Calculated properties

## A15 PdV3(100), outermost layer a half layer of V, subsurface V2Pd
r2SCAN meta-GGA results
moment within spheres of topmost atoms (V): 0.00 μB

## SrAgAsO4 in Cmcm, N on O's site, site 8f at 0 0.25 0.56
DD-RSH-CAM results
transition level above valence band (+1/0): 1.67 eV
transition level below conduction band (+1/0): 3.40 eV
transition level above valence band (0/-1): 3.05 eV
transition level below conduction band (0/-1): 2.02 eV

## monoclinic Al2KBr7(001) in P21/c, outermost layer Br (out of KBr3), subsurface AlBr, Br, KBr2 (out of KBr3) and Br, from the bulk band edges
r²SCAN+rVV10 results
electron affinity: 2.85 eV

## CsSeCN in Pnma, (010) surface, ending in CsSeCN over CsSeCN, from the bulk band edges
HSE06 hybrid DFT results
electron affinity: 0.74 eV